First-principles data

According to B3LYP-D4/C-PCM with no outer waters, [AuBr(H2O)] dissolved in water (linear singlet complex) has a bond length d(Au-Br) of 2.405 Å and an Au–Ow bond distance of 2.135 Å.